Computed values

formula & symmetry & system & functional & remark & result \\
\hline
aqueous Al(OH)₂(H₂O)-SbH₂ + H₃PO₄ reaction (Al–Sb cleavage, AlSb cluster model) & - & pathway with the entering group first bound to the metal, at 1 M etchant with 3 more explicit waters & PBE0-D3(BJ)/SMD//B3LYP-D4 & this method missed its lab check; includes the metal's uptake of water; the metal may hold too few waters & Gibbs free energy of the product complex relative to the separated reactants at 25 °C -104.2 kJ mol⁻¹ \\
CH₂C(O)CHC(C)O* → CH₂C(O)CC(C)O* + H* on Mo(321) & - & - & rev-vdW-DF2 & - & d(C–H) at the transition state for the bond being cleaved 1.61 Å; magnitude of the imaginary frequency at the transition state in the rigid-slab approximation 1034 cm-1; net adsorbate charge at the transition state from Bader analysis -3.01 e; E_ZPE(TS) − E_ZPE(IS) -0.20 eV \\
SiCl₂* → SiCl* + Cl* on Ru(0001) & - & - & rev-vdW-DF2 & not checked against measurements & ΔEr (each adsorbed species calculated separately) -0.84 eV \\
a Si dangling bond (backed by two Si and one O) near the interface of HfO2/SiO2 on Si(001) & - & 0.5 Å into the Si from interface 4, the lower (001) face of Si against SiO2, total charge 0, reaction: Si-H + HCl → Si-Cl + H2 & r2SCAN & one path at one site in one model; not checked against measurements & ΔEIS relative to a lone neutral passivated DB and HCl gas -0.41 eV; ΔETS relative to a lone neutral passivated DB and HCl gas 0.55 eV; final-state energy minus the summed energies of the separate neutral passivated site and gas-phase HCl molecule -0.71 eV; ΔE(∞), reactants and products each at infinite separation -0.89 eV \\
TiO₂:Al,P (rutile, 1 Al_Ti + 1 P_Ti in 8 f.u.) & - & most stable of the configurations considered, sp. gr. P1, a ≤ b (ideal rutile axes), single domain at 0 K, cell fixed at its stress-free shape and volume & PBEsol & the same calculation in r2SCAN+rVV10 missed its lab check; the cell is polar, so this may be a frozen ferroelectric's response; undoped rutile TiO2 comes out much too soft & minimum principal static relative permittivity 28.6; intermediate principal static dielectric constant 50.5; largest principal static dielectric constant 54.0 \\
Ir & Fm-3m & Sn on Ir's site at the 1/2⟨110⟩ edge dislocation, Burgers vector 1/2⟨110⟩, line along ⟨112⟩, glide plane (111), one defect per 9.4 Å of line & PBEsol & the same calculation in r2SCAN missed its lab check in other metals & dislocation binding energy Eb (Eb > 0 means attraction) 1.35 eV \\
ordered Hf₀.₅Zr₀.₅O₂ & Pc, #7 & Al_Zr-C_O complex, ordered alloy, ground-state structure in each charge state & DD-r2SCAN & the supercell may bias an open shell's anisotropy; not checked against measurements & lowest eigenvalue of the elastic dipole tensor in charge state 0 (positive for lattice expansion) -0.5 eV; intermediate eigenvalue of the elastic dipole tensor in charge state 0 (positive for lattice expansion) 4.8 eV; maximum eigenvalue of the elastic dipole tensor Pij for q = 0 (positive = expansive) 12.3 eV \\
amorphous Ga-Zn-O with Ga:Zn = 1:5 & - & Ga atom (neighbours O at 1.83, 1.86, 1.87 and 1.97 Å; nearest metal Zn at 2.99 Å; 4.58 Å from the defect) at an O vacancy (charge +1; the missing O was bonded to 1 Ga and 2 Zn; nearest metals Ga at 1.8 Å, Zn at 1.8 Å, Zn at 1.8 Å, Zn at 3.1 Å and Zn at 3.4 Å) & LAK on r2SCAN geometries & a learned potential made the glass; this form is never the stable one in HSE06 & Ns↑ − Ns↓ in the atom's PAW sphere 0.005 electrons; p component of the local spin magnetization in the PAW sphere 0.005 electrons; d-orbital spin population in the atom's PAW sphere 0.001 electrons \\
the reaction CN* → C* + N* on Si-terminated tetragonal MoSi2(112) & - & - & harmonic transition-state theory on rev-vdW-DF2 & this method missed its lab check on barriers; the surface itself rearranges; a much lower path may exist & log10 of the forward rate constant in s⁻¹ at 200 °C -8.0; log10 of the forward rate constant in s⁻¹ at 300 °C -4.6; log10 of the forward rate constant in s⁻¹ at 400 °C -2.3; log10 of the backward rate constant in site⁻¹ s⁻¹ at 300 °C and unit coverages -4.3 \\
gas-phase dissociation Ru(acac)3 → Ru(acac)2 + acac & - & acac: acetylacetonato & ωB97M-V//ωB97X-D3(BJ) & not checked against measurements & bond dissociation energy at 0 K 3.19 eV \\
the gas-phase reaction Si(CH3)3(OCH(CH2N(CH3)2)(CH3)) → CH3N(CH3)CH2C(CH3)O + SiH(CH3)3 & - & - & RPBE//PBE0-D3(BJ) & the same calculation in ωB97M-V missed its lab check on main-group barriers & Eyring activation enthalpy at 298 K (single step) 268.6 kJ mol⁻¹ \\
Cl-covered Ge(110) & - & reaction SiCl2(g) + Cl* → SiCl3* (insertion in a surface bond) at a surface Ge atom, 1.36 nm² cell & rev-vdW-DF2//r2SCAN+rVV10 & not checked against measurements; includes the strain of a crowded layer & adsorption energy of the reactant before it reacts (negative values mean binding) -0.45 eV; reaction energy ΔE, separated reactants → product -1.65 eV \\
amorphous SiO2 of ordinary density, built by bond switching & - & reaction Si-O + NH3 → Si-NH2 + H-O of one molecule with one Si-O bond, at one 1.61 Å bond picked as typical, with the attacked Si bonded to 4 O, and the leaving O to 2 Si at an angle of 132° to the bond & PBE0-D3(BJ) on r2SCAN+rVV10 geometries & the glass is a bond-switching model; the attacked bond doesn't fully break & calculated Eg(Γ) at the transition state 7.10 eV; calculated HOMO–LUMO gap of the product cell at Γ 6.48 eV \\
Si-terminated fluorite CoSi2(111) under a graphene monolayer & - & cut with its top layer 0.77 Å above the next (Co) layer, 147 Å² surface cell & r2SCAN + Boltzmann transport & this method missed its lab check on pure metals & diffusivity of surface scattering, 1 - p (0 if perfectly specular) 0.318; resistivity size-effect coefficient per surface, Δρ × t, thick-film limit 6.00 μΩ cm nm \\
hydroxylated monoclinic ZrO₂ (1̄11) surface with a bridging OH density of 4.5 nm⁻² & - & tricarbonyl(trimethylenemethane)ruthenium adsorbed on a full inhibitor layer of aniline (bound by aniline + OH* → C6H6N* + H2O; 2.3 per nm²), 1.33 nm² periodic slab model & transition-state theory on HSE06-D3(BJ)//r2SCAN+rVV10 & not checked against measurements; with estimated vibrations & Ea(molecular desorption, 250 °C) in the Arrhenius rate law 0.88 eV; base-10 logarithm of the rate constant for desorption of the intact molecule in s⁻¹ at 150 °C 7.0; base-10 logarithm of the rate constant for desorption of the intact molecule in s⁻¹ at 250 °C 9.0; base-10 logarithm of the rate constant for desorption of the intact molecule in s⁻¹ at 350 °C 10.3 \\
O vacancy near the amorphous Al₂O₃/amorphous InGa₃Zn₂O₈ interface & - & at a depth of 1.6 Å in amorphous InGa₃Zn₂O₈ from interface 2, with 1 Ga and 2 Zn nearest neighbors & TASK & one site in one model; a metastable level in HSE06; the same calculation in HSE06 missed its lab check & ε(+1/0) − E_VBM, a-InGa₃Zn₂O₈ 1.70 eV \\